We ran optB88-vdW on rev-vdW-DF2 geometries on an ordered monolayer of the thiol C4H10S (R-SH → RS* + ½ H2, R = butyl) on bare Cu(111) (remark: not checked against measurements; without the metal adatoms that real thiolates bind; a small difference, which magnifies errors) and found that its reaction energy per additional molecule as coverage goes from 3.64 to 4.55 nm⁻² (negative if favourable) is -1.5 eV and its reaction energy per additional molecule as coverage goes from 4.55 to 5.21 nm⁻² (negative if favourable) is -1.3 eV.
We ran rev-vdW-DF2 on an ordered monolayer of the phosphonic acid C6H2F5O3P (R-PO(OH)2 → RPO3H* + H*, R = pentafluorophenyl, H* on a surface anion) on bare Cu2O(111) (remark: not checked against measurements; a non-stoichiometric surface may be more stable; a small difference, which magnifies errors; at one density or more, includes a rearrangement of the surface; at one density or more, a proton has passed between the heads, so the equation gives their average form) and found that its reaction energy per additional molecule as coverage goes from 2.15 to 3.23 nm⁻² (negative if favourable) is -2.8 eV.